| compound | space group | method | field gradient Vzz (In) [×10²¹ V/m²] | field gradient's asymmetry (In) | quadrupole coupling size (In) [MHz] | highest NQR line (In) [MHz] |
|---|---|---|---|---|---|---|
| In2Ti3Se6 | P-1, No. 2 | DFT-r2SCAN | -3.72 | 0.35 | 69.5 | 11.5 |